Simulation summary

Formula; Symmetry; Functional; Real part of the refractive index at 589 nm with the electric field perpendicular to c; Refractive index n in the crystallographic c direction at λ = 589 nm
Cs2PuF6; P-3m1; r²SCAN shifted to the HSE06 gap; 1.54; 1.51